Calculated properties

Task: estimate the r2SCAN+rVV10 result for γ-In2Se3.
Answer: net magnetic moment 0.00 μB per atom